{"compound": "rhombohedral YInSe2", "space_group": "No. 160", "system": "(11-20)-oriented surface, thickness t = 4.0 Å", "method": "HISS", "calculated band gap [eV]": 3.05}
{"compound": "Ga2Al3P5", "space_group": "C2", "system": "(100) surface, 17.3 Å film", "method": "GGA-PBEsol", "calculated band gap [eV]": 0.56}
{"compound": "FeIr2Pt", "system": "(100) slab, thickness ≈ 8 Å, Ru substituted for the outermost Fe", "method": "r²SCAN", "remark": "doubtful", "density of states within about 0.2 eV of the Fermi level [states/eV per atom]": 0.948, "spin polarisation near the Fermi level [%]": -11.42, "largest spin moment on one atom [μB]": 3.197}
{"compound": "LaPd7As2", "space_group": "I4/mmm", "system": "(100) surface, 8.3 Å film", "method": "r²SCAN", "work function [eV]": 4.07}
{"compound": "tetragonal Cs2RhF4Cl2", "space_group": "No. 139", "system": "(100)-oriented surface, thickness t = 13.8 Å", "method": "HSE03", "calculated band gap [eV]": 1.76}
{"compound": "orthorhombic TiSnS4", "space_group": "No. 17", "system": "neutral sulfur-on-tin antisite defect, pure-element reservoirs, 24-atom supercell", "method": "PET-MAD-S 1.6+D3(BJ) (machine-learned potential)", "formation energy [eV]": 2.10}
{"compound": "monoclinic Sn3Ge5", "space_group": "No. 8", "system": "aluminum-for-tin substitution (site 3 of 3), site fraction 1/12", "method": "vdW-DF3-opt2", "remark": "doubtful: it includes the strain energy of another functional's geometry", "substitution energy [eV]": -0.07}
{"compound": "V10Co", "space_group": "C2/m", "method": "MEAM (force field)", "remark": "without LO-TO splitting", "highest zone-center phonon frequency [cm-1]": 254}
{"compound": "monoclinic Hf2ZrVSe8", "space_group": "No. 10", "system": "neutral hafnium-site vacancy (site 1 of 2), 24-atom host supercell", "method": "r2SCAN+D3(BJ)", "net spin moment of the cell [μB]": 1.063}
{"compound": "trigonal Ba2Pt4InSn", "space_group": "No. 164", "system": "neutral tin-on-platinum antisite defect (next to 3 Pt and 3 Sn), 32-atom host supercell", "method": "r²SCAN", "density of states within about 0.4 eV of the Fermi level [states/eV per atom]": 0.408}
{"compound": "cubic PtPS", "space_group": "No. 198", "system": "(001)-oriented surface, thickness t = 5.8 Å", "method": "GGA-PBEsol", "surface energy [J/m2]": 0.28}
{"compound": "V2Ir3Pt3", "space_group": "P-6m2", "method": "PBEsol+DMFT", "largest lasting moment of a d shell in the paramagnet [μB]": 0.320, "largest instantaneous moment of a d shell [μB]": 1.878}